{"formula": "monoclinic Mg2CdCaSe4 (magnesium cadmium calcium selenide)", "sg": "Cm, #8", "case": "+1% biaxial strain in the (001) plane", "xc": "r2SCAN meta-GGA", "lattice parameter a [angstrom]": 16.18, "lattice constant b [angstrom]": 4.397, "lattice constant c [angstrom]": 7.460, "theoretical density [g/cm³]": 3.669, "⟨d_NN⟩ [angstrom]": 2.618, "distance from magnesium to the closest atom in its first coordination shell [angstrom]": 2.560}
{"formula": "Sc2Ni2SnS", "sg": "R3m", "xc": "DFT (PBEsol)", "lattice parameter a [angstrom]": 4.161, "lattice constant c [angstrom]": 20.20, "theoretical density [g/cm³]": 5.890, "⟨d_NN⟩ [angstrom]": 2.441, "distance from sulfur to the closest atom in its first coordination shell [angstrom]": 2.332, "first-shell S bond distance (max.) [angstrom]": 2.969}
{"formula": "Y2ScAlN4", "sg": "I4/mmm", "xc": "DFT (PBE)", "lattice parameter a [angstrom]": 4.698, "lattice constant c [angstrom]": 9.240, "theoretical density [g/cm³]": 4.980, "⟨d_NN⟩ [angstrom]": 2.279}
{"formula": "orthorhombic In2STe", "sg": "Fmmm, #69", "case": "+2% biaxial strain in the (010) plane", "xc": "r2SCAN meta-GGA", "lattice parameter a [angstrom]": 7.125, "lattice constant b [angstrom]": 11.59, "lattice constant c [angstrom]": 12.01, "theoretical density [g/cm³]": 5.216, "⟨d_NN⟩ [angstrom]": 2.854, "distance from tellurium to the closest atom in its first coordination shell [angstrom]": 2.829}